Computed values

According to r2SCAN, an interstitial O atom (O_i) in 3C-SiC has a distance between O and its nearest neighbor C in the 0 charge state of 1.40 angstrom. At the r2SCAN level, O on N's site in Si2CN4 (Aea2) (on the 8b site with 1 C neighbours at a mean 1.21 Å) shows a distance between O and its nearest neighbor C in the +1 charge state of 1.21 angstrom, an off-centre displacement of the O atom at charge +1 of 0.04 angstrom, a distance between O and its nearest neighbor C in the 0 charge state of 1.33 angstrom, an off-centre displacement of the O atom at charge 0 of 0.10 angstrom, a distance between O and its nearest neighbor C in the -1 charge state of 1.38 angstrom and an off-centre displacement of the O atom at charge -1 of 0.37 angstrom.